Simulation summary

| Formula | Symmetry | Case | Method | Remark | Result |
|---|---|---|---|---|---|
| bare (110) face of tungsten | - | bis(dimethylamino)dimethylsilane adsorbed, simulation cell cross-section 1.13 nm² | optB88-vdW//r2SCAN+rVV10 | not checked against measurements | molecular adsorption energy (negative if bound) -1.61 eV |
| polar orthorhombic (Pca21) Hf0.5Zr0.5O2 | - | (111) film at +3% biaxial strain, one quasi-random Hf16Zr16O64 cell | r2SCAN+rVV10 | - | volume per cation site 34.67 Å³; mean polar displacement of the anions from their fluorite sites 0.247 Å; mean in-plane stress (positive if tensile) 9.0 GPa |
| gas-phase dissociative ionization e⁻ + SiHMe → SiH⁺ + CH3 + 2 e⁻ | - | - | CCSD(T)//ωB97X-D3(BJ) | not checked against measurements | thermochemical threshold energy at 0 K 11.02 eV |
| amorphous HfO2 with 6.7 OH per nm² | - | O atom (bonded to C and Hf; accepting an H bond from O) of intact adsorbed Hf(OMe)4, coverage 0.84 per nm² | HSE06 ΔSCF on r2SCAN+rVV10 geometries | not checked against measurements; one small patch, and a learned potential made the glass | core-level O 1s binding-energy shift (relative to O bonded to C and Hf in gaseous Hf(OMe)4) -0.98 eV |
| amorphous InGaZnO4 | - | In atom (neighbours O at 2.05, 2.07, 2.25, 2.41 and 2.53 Å; nearest metal In at 3.34 Å; 1.97 Å from the defect) at an O vacancy (charge +1; the missing O was bonded to 2 In and 1 Ga; nearest metals In at 1.9 Å, In at 2.0 Å, Ga at 2.6 Å, Ga at 2.7 Å and In at 3.5 Å) | DFT (r2SCAN) | a learned potential made the glass | net s spin on the atom (in its PAW sphere) 0.056 electrons; net p spin on the atom (in its PAW sphere) 0.051 electrons; net d spin on the atom (in its PAW sphere) 0.009 electrons |
| monoclinic (P21/c) ZrO2 where Al occupies 3.12% of the cation sites and F occupies 1.56% of the anion sites | - | zero stress, one Zr31AlO63F special quasirandom structure (SQS) | r2SCAN+rVV10 | - | mean Bader charge of Al 2.60 e; mean Bader charge of Zr 2.68 e; mean Bader charge of O -1.35 e; mean Bader charge of F -0.84 e |
| bare Ru(0001) | - | reaction [CH3O3S]* + Hf(NMe2)4 → NMe2* + [CH3O3S]Hf(NMe2)3* (Hf(NMe2)4 = tetrakis(dimethylamido)hafnium) at a full inhibitor layer of methanesulfonic acid (bound by MeSO3H → CH3SO3* + ½ H2; 5.7 per nm²), 1.57 nm² cell, gas at 10 Pa | transition-state theory on optB88-vdW//r2SCAN+rVV10 | not checked against measurements; a surface atom is drawn up, over an unknown barrier; from a constrained structure, not a true saddle; includes a rearrangement of the surface; the final products' energy is unknown; with estimated vibrations | log10 of the net rate per site in s⁻¹, ignoring competing reactions (150 °C) -51.7; log10 of the net rate per site in s⁻¹, ignoring competing reactions (250 °C) -43.1; log10 of the net rate per site in s⁻¹, ignoring competing reactions (350 °C) -37.3 |
| gaseous ZrF4(AsH3) | - | name: (arsine)tetrafluorozirconium | ωB97M-V//ωB97X-D3(BJ) | not checked against measurements | vertical ionization energy 11.40 eV; adiabatic ionization energy (the cation is in loosely held pieces) 9.55 eV; adiabatic electron affinity 0.33 eV; anion vertical detachment energy 1.28 eV |
| amorphous indium gallium zinc oxide with an atomic ratio of In:Ga:Zn = 1:1:2 | - | O atom (bonded to 1 In, 1 Ga and 1 Zn at 1.82 to 2.16 Å), undefected host, quenched structure no. 1 | HSE06 on r2SCAN geometries | such values missed their lab check; a learned potential made the glass; the sign means little, as η is near 1 | quadrupole coupling C_Q of ¹⁷O 4.72 MHz |
| CHOH(ads) → CH(ads) + OH(ads) on Si-terminated t-MoSi2(112) | - | - | rev-vdW-DF2 | this method missed its lab check; the surface itself rearranges | activation barrier from the adsorbed reactant 0.60 eV |
| La/Al co-doped CaTiO3 perovskite (3 La replacing Ca and 3 Al replacing Ti per 8 f.u.) | - | single quasirandom supercell with P1 symmetry at zero stress | r2SCAN+rVV10 | not checked against measurements | mean bond length of Ca 2.540 Å; shortest bond of Ca 2.370 Å; effective coordination number of Ca 8.8; largest displacement of Ca from its ideal site 0.25 Å; mean bond length of La 2.586 Å; shortest bond of La 2.416 Å |
| COOH adsorbed on Mo(110) precovered with 5.3 Cl per nm² | - | 1.12 nm² cell | rev-vdW-DF2 | this method missed its lab check on clean surfaces | formation energy (against H2O(g), CH4(g) and H2(g)) 0.96 eV; change in adsorption energy from the clean surface (positive if weaker) 0.41 eV |
| protolytic cleavage of a ligand from AlF3 by HN(CH3)2 yielding Al(N(CH3)2)F2 and HF in the gas phase | - | - | ωB97X-D3(BJ) | - | Al-F distance (reacting bond in the first reactant) 1.64 Å; Al-F Mayer bond order (reacting bond in the first reactant) 1.15; Hirshfeld charge on the Al in the first reactant 0.86 e; H-N distance (reacting bond in the second reactant) 1.01 Å; H-N Mayer bond order (reacting bond in the second reactant) 0.98 |
| hafnium | P63/mmc | substitutional Li solute on the Hf site at the (0001) deformation fault (I2) | DFT (r2SCAN) | this method missed its lab check | change in the fault energy per 1% of sites (estimated for a dilute random solution) -7.2 mJ/m² |
| amorphous indium gallium zinc oxide with an atomic ratio of In:Ga:Zn = 5:1:3 | - | O atom (neighbours Ga at 1.81 Å (which has 4 O), Zn at 1.92 Å (4 O), In at 2.11 Å (5 O); 2.8 Å from the defect) at an O vacancy (charge 0; the missing O was bonded to 2 In, 1 Ga and 1 Zn; nearest metals Ga at 1.8 Å, In at 2.1 Å, In at 2.1 Å, Zn at 2.5 Å and Ga at 3.5 Å) | LAK ΔSCF on r2SCAN geometries | not checked against measurements; a learned potential made the glass | core-level O 1s binding-energy shift (relative to its element's mean in the defect-free film) 0.32 eV |
| bare GaN(10-10) | - | etch step CH3F(g) → CH3 (on 1 N) + F (on 1 Ga) (CH3F breaking its C-F bond), 0.99 nm² cell | RPBE//r2SCAN+rVV10 | not checked against measurements | adsorption energy before reaction (negative if bound) -0.07 eV; reaction energy (from the separated reactants to the product) -2.08 eV |